DFT results

compound & case & theory & remark & shortest Ru–Ru bond length [Å] & d_max(Ru–Ru) [Å] & bond length between surface Ru and adsorbate Cl [Å] \\
\hline
O-precovered Ru(0001) (0.25 ML, hcp sites, 2×2) & surface Ru atom (bonded to 9 Ru, and to Cl of the adsorbate; 1.2 Å below the adsorbate-free surface's top heavy atom; one of 2 alike) beside intact adsorbed MoO2Cl2, coverage 0.99 × 10¹⁴ cm⁻² & r2SCAN+rVV10 & at best metastable, as a reacted form is lower & 2.58 & 2.73 & 2.43 \\